## MgCdPbZnSe4 [I-4]
PBEsol results
enthalpy of formation: -0.65 eV/atom

## tetragonal Co3WTi4 [No. 123]
r2SCAN results
remark: doubtful: a missing or small moment may come from starting with too little spin, or none
enthalpy of formation: -0.20 eV/atom